First-principles data

formula & symmetry & system & functional & near-Fermi-level density of states (DOS, window half-width ≈ 0.4 eV) [states/eV per atom] \\
\hline
germanium diselenide & P-3m1 & phosphorus at the selenium position, x_P = 25% & r2SCAN+rVV10 & 0.267 \\